non-crystalline In-Ga oxide of metal composition In:Ga = 2:1, O atom (bonded to 3 In; 3.56 Å from the defect) at an O vacancy (charge 0; the missing O was bonded to 2 In and 1 Ga; nearest metals Ga at 1.5 Å, In at 1.9 Å, In at 2.4 Å, In at 3.2 Å and Ga at 3.3 Å) | LAK on r2SCAN geometries (remark: such values missed their lab check; a learned potential made the glass) | ¹⁷O quadrupole coupling C_Q (eQV_zz/h) 5.88 MHz
a-Ga2O3, O atom (bonded to 3 Ga at 1.86 to 1.90 Å), defect-free, melt-quenched sample 6 | r²SCAN (remark: such values missed their lab check; a learned potential made the glass) | ¹⁷O quadrupole coupling C_Q (eQV_zz/h) 6.30 MHz | EFG asymmetry parameter η 0.13
amorphous In-Ga oxide (In:Ga = 1:5), O atom (bonded to 3 Ga at 1.86 to 2.09 Å), defect-free, quenched sample 3 | HSE06 on r2SCAN geometries (remark: such values missed their lab check; a learned potential made the glass) | ¹⁷O quadrupole coupling C_Q (eQV_zz/h) 3.78 MHz
a-In–Ga–Zn–O with cation ratio In:Ga:Zn = 3:2:1, O atom (bonded to 2 In, 1 Ga and 1 Zn at 1.89 to 2.31 Å), defect-free, melt-quenched sample 7 | HSE06 on r2SCAN geometries (remark: such values missed their lab check; a learned potential made the glass) | ¹⁷O quadrupole coupling C_Q (eQV_zz/h) 2.33 MHz
amorphous In-Ga-Zn oxide (In:Ga:Zn = 1:4:1), O atom (bonded to 1 In, 1 Ga and 1 Zn; 2.72 Å from the defect) at an O vacancy holding one H (charge +1; as H on metal; the missing O was bonded to 1 In and 2 Ga; nearest metals Ga at 2.0 Å, In at 2.1 Å, Ga at 2.2 Å, Ga at 3.1 Å and In at 3.6 Å) | r²SCAN (remark: such values missed their lab check; a learned potential made the glass) | ¹⁷O quadrupole coupling C_Q (eQV_zz/h) 5.82 MHz | EFG asymmetry parameter η 0.34
a-InGaZnO4, O atom (bonded to 3 In and 1 Zn; 3.96 Å from the defect) at interstitial H (charge +1; as a hydroxyl; nearest metals Ga at 2.6 Å, In at 2.7 Å, In at 2.7 Å, Ga at 3.0 Å and Zn at 3.4 Å) | LAK on r2SCAN geometries (remark: such values missed their lab check; a learned potential made the glass; includes a lasting rearrangement of the glass; the sign means little, as η is near 1) | ¹⁷O quadrupole coupling C_Q (eQV_zz/h) 2.30 MHz
non-crystalline Ga-Zn oxide of metal composition Ga:Zn = 5:1, O atom (bonded to 2 Ga and 1 Zn; 2.79 Å from the defect) at an O vacancy holding one H (charge +1; as H on metal; the missing O was bonded to 3 Ga; nearest metals Ga at 1.6 Å, Ga at 1.9 Å, Ga at 3.0 Å, Ga at 3.2 Å and Ga at 3.6 Å) | LAK on r2SCAN geometries (remark: such values missed their lab check; a learned potential made the glass; includes a lasting rearrangement of the glass) | ¹⁷O quadrupole coupling C_Q (eQV_zz/h) -5.87 MHz
non-crystalline In-Ga oxide of metal composition In:Ga = 1:2, O atom (bonded to 3 Ga; 3.34 Å from the defect) at an O vacancy holding one H (charge +1; as H on metal; the missing O was bonded to 1 In and 3 Ga; nearest metals Ga at 1.9 Å, Ga at 1.9 Å, Ga at 2.2 Å, In at 2.3 Å and Ga at 3.4 Å) | LAK on r2SCAN geometries (remark: such values missed their lab check; a learned potential made the glass) | ¹⁷O quadrupole coupling C_Q (eQV_zz/h) 4.26 MHz
non-crystalline Ga-Zn oxide of metal composition Ga:Zn = 1:1, O atom (bonded to 1 Ga and 3 Zn; 3.43 Å from the defect) at interstitial H (charge -1; as H on metal; nearest metals Zn at 1.7 Å, Zn at 1.7 Å, Ga at 2.6 Å, Ga at 3.0 Å and Zn at 3.4 Å) | HSE06 on r2SCAN geometries (remark: such values missed their lab check; a learned potential made the glass; the structure isn't a minimum in HSE06; usually not the lowest form at this charge) | ¹⁷O quadrupole coupling C_Q (eQV_zz/h) 3.33 MHz
amorphous Ga-Zn oxide (Ga:Zn = 2:1), O atom (bonded to 1 Ga and 3 Zn; to 2 Ga and 3 Zn without the defect; 2.38 Å from the defect) at an O vacancy holding one H (charge -1; as H on metal; the missing O was bonded to 2 Ga and 2 Zn; nearest metals Ga at 1.6 Å, Ga at 2.1 Å, Zn at 2.4 Å, Zn at 3.3 Å and Zn at 3.4 Å) | r²SCAN (remark: such values missed their lab check; a learned potential made the glass; metals trap two of the electrons; includes a lasting rearrangement of the glass) | ¹⁷O quadrupole coupling C_Q (eQV_zz/h) -1.61 MHz | EFG asymmetry parameter η 0.40
non-crystalline In-Zn oxide of metal composition In:Zn = 2:1, O atom (bonded to 3 In; 2.92 Å from the defect) at interstitial H (charge -1; as a hydroxyl; nearest metals Zn at 2.4 Å, In at 2.5 Å, Zn at 2.6 Å, In at 2.8 Å and In at 3.1 Å) | LAK on r2SCAN geometries (remark: such values missed their lab check; a learned potential made the glass; metals trap two of the electrons, and in HSE06 such forms are almost never as stable as charge +1; includes a lasting rearrangement of the glass; the sign means little, as η is near 1) | ¹⁷O quadrupole coupling C_Q (eQV_zz/h) 3.29 MHz
a-In–Ga–Zn–O with cation ratio In:Ga:Zn = 2:1:3, O atom (bonded to 1 In, 1 Ga and 2 Zn; 3.54 Å from the defect) at interstitial H (charge -1; as H on metal; nearest metals Zn at 1.6 Å, Zn at 1.7 Å, Ga at 2.5 Å, Zn at 2.5 Å and Ga at 3.0 Å) | HSE06 on r2SCAN geometries (remark: such values missed their lab check; a learned potential made the glass; usually not the lowest form at this charge; the sign means little, as η is near 1) | ¹⁷O quadrupole coupling C_Q (eQV_zz/h) -2.29 MHz
a-In–Ga–Zn–O with cation ratio In:Ga:Zn = 2:3:1, O atom (bonded to 2 In and 1 Ga at 1.84 to 2.16 Å), defect-free, melt-quenched sample 8 | r²SCAN (remark: such values missed their lab check; a learned potential made the glass) | ¹⁷O quadrupole coupling C_Q (eQV_zz/h) 4.56 MHz | EFG asymmetry parameter η 0.14
amorphous In-Zn oxide (In:Zn = 1:2), O atom (bonded to 3 In at 2.10 to 2.19 Å), defect-free, quenched sample 6 | HSE06 on r2SCAN geometries (remark: such values missed their lab check; a learned potential made the glass) | ¹⁷O quadrupole coupling C_Q (eQV_zz/h) 3.76 MHz
non-crystalline In-Zn oxide of metal composition In:Zn = 1:3, O atom (bonded to 4 Zn; 3.76 Å from the defect) at an O vacancy (charge +2; the missing O was bonded to 4 Zn; nearest metals Zn at 2.2 Å, Zn at 2.4 Å, Zn at 2.5 Å, Zn at 2.8 Å and Zn at 3.5 Å) | LAK on r2SCAN geometries (remark: such values missed their lab check; a learned potential made the glass) | ¹⁷O quadrupole coupling C_Q (eQV_zz/h) 2.10 MHz
a-In–Ga–Zn–O with cation ratio In:Ga:Zn = 4:1:1, O atom (bonded to 3 In and 1 Ga; 2.73 Å from the defect) at an O vacancy holding two H (charge 0; as two H on metals; the missing O was bonded to 4 In; nearest metals In at 2.1 Å, In at 2.2 Å, In at 2.3 Å, In at 2.4 Å and Ga at 3.2 Å) | LAK on r2SCAN geometries (remark: such values missed their lab check; a learned potential made the glass; the sign means little, as η is near 1) | ¹⁷O quadrupole coupling C_Q (eQV_zz/h) -3.04 MHz
non-crystalline In-Zn oxide of metal composition In:Zn = 5:1, O atom (bonded to 4 In at 2.10 to 2.26 Å), defect-free, melt-quenched sample 7 | HSE06 on r2SCAN geometries (remark: such values missed their lab check; a learned potential made the glass) | ¹⁷O quadrupole coupling C_Q (eQV_zz/h) 2.71 MHz
a-In–Ga–Zn–O with cation ratio In:Ga:Zn = 3:1:1, O atom (bonded to 4 In; 3.71 Å from the defect) at an O vacancy (charge +2; the missing O was bonded to 2 In and 1 Ga; nearest metals Ga at 2.1 Å, In at 2.2 Å, In at 2.3 Å, In at 3.2 Å and Zn at 3.3 Å) | LAK on r2SCAN geometries (remark: such values missed their lab check; a learned potential made the glass; includes a lasting rearrangement of the glass) | ¹⁷O quadrupole coupling C_Q (eQV_zz/h) 2.77 MHz
a-In–Ga–Zn–O with cation ratio In:Ga:Zn = 1:3:2, O atom (bonded to 2 Ga and 1 Zn; 2.86 Å from the defect) at an O vacancy (charge 0; the missing O was bonded to 2 Ga and 1 Zn; nearest metals Ga at 1.5 Å, Ga at 1.6 Å, Zn at 1.9 Å, Ga at 3.5 Å and Zn at 3.5 Å) | r²SCAN (remark: such values missed their lab check; a learned potential made the glass) | ¹⁷O quadrupole coupling C_Q (eQV_zz/h) 3.80 MHz | EFG asymmetry parameter η 0.73